Simulation summary

Task: estimate the PBEsol result for NaCl-type indium monotelluride.
Answer: near-Fermi-level density of states (DOS, window half-width ≈ 0.2 eV) 0.451 states/eV per atom and mean magnitude of the group velocity on the Fermi surface 10.26 10⁵ m/s

Task: estimate the PBE result for Cd₃Au₂Ni₃ in Pmmm (+3.38% shear strain between [100] and [001]).
Answer: near-Fermi-level density of states (DOS, window half-width ≈ 0.2 eV) 0.424 states/eV per atom, E_strain 3.646 meV atom⁻¹ and shear stress component 2.131 GPa

Q: What does PW91 give for Al₂GaSr₂Ge in Pmm2?
A: The near-Fermi-level density of states (DOS, window half-width ≈ 0.2 eV) is 0.336 states/eV per atom.

Task: estimate the rSCAN result for Co₃PtGe₂Si₂ in Pm (at 6 GPa) (remark: doubtful: the average over energy may be far from the value at the Fermi level itself, and can even change the other way).
Answer: near-Fermi-level density of states (DOS, window half-width ≈ 0.2 eV) 0.331 states/eV per atom